DFT results

We ran HSE06 hybrid DFT on Bi substituting for B (BiB) in cubic BP and found that its distance from the Bi atom to its nearest neighbour, P (charge +2) is 2.36 Å, its displacement of the Bi atom from the lattice site (charge +2) is 0.08 Å, its distance from the Bi atom to its nearest neighbour, P (charge +1) is 2.40 Å, its displacement of the Bi atom from the lattice site (charge +1) is 0.10 Å, its distance from the Bi atom to its nearest neighbour, P (charge 0) is 2.42 Å and its displacement of the Bi atom from the lattice site (charge 0) is 0.37 Å.